Within HSE06 on r2SCAN geometries, an O atom (bonded to 3 In and 1 Zn; 3.01 Å from the defect) at an O vacancy (charge 0; the missing O was bonded to 3 In; nearest metals In at 1.9 Å, In at 2.5 Å, In at 2.5 Å, In at 3.1 Å and In at 3.3 Å) in amorphous In-Zn oxide (In:Zn = 5:1) (remark: such values missed their lab check; a learned potential made the glass; it may ionize in a larger cell) is found to have a C_Q(¹⁷O) of -2.87 MHz.